## AsTeO<sub>5</sub> (C2/c)
DFT-r2SCAN results
reflectance dip wavelength: 580 nm
reflectivity at the dip wavelength: 8 %

## ZnRh<sub>2</sub>Y<sub>4</sub> (P4/mmm)
DFT-r2SCAN results
reflectance dip wavelength: 520 nm
reflectivity at the dip wavelength: 32 %